Crystal	System	Functional	Shortest bond from adsorbate O to surface Cu [Å]	Largest change in C-O bond length on adsorption [Å]	Largest change in C-C bond length on adsorption [Å]	Largest change in C-H bond length on adsorption [Å]
MeCHO adsorbed on bare Cu(111)	molecularly adsorbed at 1.14 per nm²	r²SCAN+rVV10	2.13	0.016	-0.014	-0.005